## AlCu2InO4 (P-3m1), on the lattice of ScCu2InO4
PBE results
calculated smallest direct gap: 1.141 eV

## rhombohedral silver bismuth diselenide (R-3m, #166), +3.6% strain along the [11-20] axis, no transverse cell relaxation
PBE results
remark: doubtful: the gap is so narrow that the bands may be crossed or inverted
calculated smallest direct gap: 0.755 eV

## ordered InP0.5Sb0.5 (P3m1, #156), uniaxial strain ∥ [0001]: +1.5%
B3LYP results
remark: doubtful: the k-mesh, or the interpolation on it, may be too coarse
calculated smallest direct gap: 0.531 eV

## spinel MgRh2O4 (Fd-3m, #227), -3% strain along the [001] axis, no transverse cell relaxation
HSE06@PBE results
remark: doubtful: the step to a band edge, which was taken from another method's bands, may not hold here
calculated smallest direct gap: 2.905 eV

## 15R-SiC (R3m), -1% biaxial strain in the (0001) plane
HSE06 results
calculated smallest direct gap: 4.301 eV
measured: unstrained SiC (3C, F-43m): smallest direct gap = 6.0 eV (298 K)

## W2Mo2Se7Te (Cm, #8), +0.75% (100) biaxial strain
HSE06@PBE results
calculated smallest direct gap: 1.548 eV

## Cs2TaNbO6 (P4/mmm, #123)
r2SCAN results
calculated smallest direct gap: 1.687 eV

## BiAlO3 (R3m, #160), at a pressure of 2.5 GPa
PBE results
calculated smallest direct gap: 2.854 eV

## BiSbSe3, sheet
PBE0@PBE results
calculated smallest direct gap: 2.057 eV

## ordered In0.875Al0.125N (Cm, #8)
PBEsol results
remark: doubtful: the gap is so narrow that the bands may be crossed or inverted
calculated smallest direct gap: 0.122 eV

## GaBN2 (P3m1, #156)
HSE06@PBE results
calculated smallest direct gap: 4.417 eV

## ordered W0.75Mo0.25Se2 (Imm2, #44)
r2SCAN results
calculated smallest direct gap: 1.327 eV

## α-SnCN2H5I3 (Amm2, #38), +3% strain along the [010] axis, no transverse cell relaxation
HSE06@PBE results
calculated smallest direct gap: 1.315 eV

## titanium orthosilicate (Pmma, #51)
HSE06 results
calculated smallest direct gap: 4.902 eV

## tetragonal dimagnesium titanate, (001) in-plane biaxial strain of -4.5%, no out-of-plane cell relaxation
r2SCAN results
calculated smallest direct gap: 4.112 eV

## ordered Cd0.5Zn0.5O (R3m, #160), uniaxial strain ∥ [0001]: +2%
B3LYP results
calculated smallest direct gap: 1.655 eV